{"formula": "tetragonal Sc3Cu2Zn", "sg": "P4/mmm", "xc": "DFT-HSE06", "electronic DOS in a window of about ±0.2 eV centered on the Fermi energy [states/eV per atom]": 0.481, "Voigt–Reuss–Hill shear modulus [GPa]": 42.47, "Hill Young's modulus E_H [GPa]": 109.2, "C11 [GPa]": 119.7, "C12 [GPa]": 67.96, "C13 [GPa]": 67.34}
{"formula": "monoclinic PdAg2F5", "sg": "C2/m", "xc": "vdW-DF-cx", "electronic DOS in a window of about ±0.2 eV centered on the Fermi energy [states/eV per atom]": 0.148}
{"formula": "CrP2Se6", "sg": "R3", "case": "-1.5% biaxial strain in the (0001) plane", "xc": "r2SCAN+rVV10", "electronic DOS in a window of about ±0.2 eV centered on the Fermi energy [states/eV per atom]": 0.469, "degree of spin polarisation around E_F [%]": 81.78, "max. atomic spin moment m_s [μB]": 2.948, "E_strained − E_unstrained [meV/atom]": 3.294, "⟨σ_∥⟩ (tension positive) [GPa]": -1.480}
{"formula": "trigonal Cd2SnS2Te", "sg": "P-3m1", "xc": "TPSS", "electronic DOS in a window of about ±0.2 eV centered on the Fermi energy [states/eV per atom]": 0.130}